PBEsol on r2SCAN geometries run on an extra Co atom in amorphous TeO2, charge +2, mean over cells (remark: not checked against measurements; a learned potential made the glass) finished: Em (10 Å, from lowest-energy site) = 1.49 eV
r2SCAN run on extra cesium atom in porous organosilicate glass (SiCOH) with a 2:3 methyl-to-Si ratio, charge +1, mean over cells (remark: not checked against measurements; the glass is a bond-switching model; a saddle is unconfirmed) finished: Em (10 Å, from lowest-energy site) = 0.58 eV